Simulation summary

Nb₄Mn (space group I4/m) (+2% biaxial strain in the (001) plane) was studied in r2SCAN+rVV10, where its density of states within about 0.2 eV of the Fermi level equals 0.859 states/eV per atom, its energy relative to the unstrained cell equals 10.77 meV/atom and its mean in-plane stress, positive in tension equals 5.075 GPa.